Calculated properties

The ligand transfer O* + Htfac → O-H* + tfac* (tfac = trifluoroacetylacetonate), which hands tfac to a top Si atom (originally bonded to 4 O) on amorphous SiO2 with 1.4 free OH per nm² (1.45 nm^2 surface supercell) was studied in r²SCAN+rVV10 (remark: not checked against measurements; one patch of a glass that a learned potential made; other bonds change too; the site is in a strained three-membered ring; the surface is metastable, as it has a lower form), where its ΔE_rxn (separated reactants → product) equals -1.41 eV.
acac* + NH3* → Hacac* + NH2* on Mo(321) (Hacac: acetylacetone (enol), acac: acetylacetonate) was studied in r²SCAN+rVV10//rev-vdW-DF2 (remark: not checked against measurements), where its ΔE_rxn (species adsorbed separately) equals -0.10 eV.
NH2N(ads) → NHN(ads) + H(ads) on the Ru(10-15) surface was studied in RPBE//rev-vdW-DF2 (remark: not checked against measurements), where its ΔE_rxn (species adsorbed separately) equals -0.81 eV.
The reaction Mo(NtBu)2(NMe2)2 → Mo(NtBu)(NMe2)2* + NtBu* (Mo(NtBu)2(NMe2)2 = bis(tert-butylimido)bis(dimethylamido)molybdenum) at a full inhibitor layer of butanethiol (bound by BuSH → C4H9* + S* + ½ H2; 2.7 per nm²) on bare W(110) slab (simulation cell cross-section 1.48 nm²) was studied in r²SCAN+rVV10 (remark: not checked against measurements; the inhibitors move aside, over an unknown barrier), where its reaction energy with the products still adsorbed, referenced to the separated reactants equals 1.09 eV.
the decomposition of surface-bound CO2 to surface-bound CO and O on Ir(111) with 3.9 coadsorbed C atoms per nm² (cell cross-section 1.03 nm^2) was studied in optB88-vdW//rev-vdW-DF2 (remark: not checked against measurements; the search may have missed a lower arrangement of the layer), where its ΔE_rxn (species adsorbed separately) equals -0.13 eV.